Calculated properties

Compound, Space group, System, Theory, Remark, top zone-centre optical mode [cm^-1]
TiAsH, #216, -, MACE-MPA-0 (machine-learned potential), without LO-TO splitting, 338
Pb2MgSnSe4, P2/m, +2.25% uniaxial strain along [010], SG4, without LO-TO splitting, 181
MgHf2Au3, P4/mmm, at 2.5 GPa, PET-OMat-S (machine-learned potential), without LO-TO splitting, 238
Ca₂InCuP₂, #187, -, PET-MAD-S 1.6 (machine-learned potential), without LO-TO splitting, 339
Sc2SbBi, P63/mmc, -, r²SCAN, without LO-TO splitting, 252
Te2As2S, R-3m, at 1 GPa, r²SCAN+D3(BJ), without LO-TO splitting, 237
Ga5AlP4As2, P3m1, "+2% uniaxial strain along [11-20], other dimensions held", GFN1-xTB (tight binding), without LO-TO splitting, 379
AgCuHgSnTe₄, #82, 4 GPa, PET-OMAD-S (machine-learned potential), without LO-TO splitting, 211
InAl₅As₆, #146, -, PET-OMAD-S (machine-learned potential), without LO-TO splitting, 351
GeSe₂, #122, (110) plane strained biaxially by -1.5%, r²SCAN, without LO-TO splitting, 298
ordered Ta₀.₅Nb₀.₅Mo₄, #65, (001) plane strained biaxially by +1%, r²SCAN, without LO-TO splitting, 264
CaSn2Te3, P-3m1, -, GGA-PBEsol, without LO-TO splitting, 185
LaTiPt₂Ge₂, #164, -, SevenNet-l3i5 (machine-learned potential), without LO-TO splitting, 212
YCo₂SiSb, #107, -, SevenNet-l3i5 (machine-learned potential), without LO-TO splitting, 368
AuGa, P63/mmc, on the lattice of AuSn, r²SCAN, without LO-TO splitting, 135
Zr2CO, P4/mmm, -, MACE-MPA-0 (machine-learned potential), without LO-TO splitting, 395
In₆Al₂O, #225, keeping the Sc₆Al₂O lattice, HSE03, without LO-TO splitting, 277
ordered Al₀.₅Ga₀.₅N, #31, -, r²SCAN, without LO-TO splitting, 737
Mo₂Co₃Ni, #187, -, r²SCAN, without LO-TO splitting, 272
CTe₂, #205, -, r²SCAN+D3(BJ), without LO-TO splitting, 1116
Se4O9, R-3, "-3% biaxial strain in the (0001) plane, other dimensions held", MACE-MPA-0+D3(BJ) (machine-learned potential), without LO-TO splitting, 720
Cs2HgSe, Fm-3m, -, PET-MAD-S 1.6 (machine-learned potential), without LO-TO splitting, 76
CaSnF6, P312, -, r²SCAN, without LO-TO splitting, 595
Zr2Si2TeSe, P4mm, -2% biaxial strain in the (110) plane, GGA-PBEsol, without LO-TO splitting, 350